hybrid DFT (HSE06) gives Pb2 S1 Se2 Sn2 Te1 [Amm2] (remark: doubtful: it includes the strain energy of another functional's geometry) an energy of mixing ΔE_mix (reference states: Pb₂Sn₂S₃Te and Pb₂Sn₂Se₃Te, both in space group Amm2) of 5.824 meV/atom.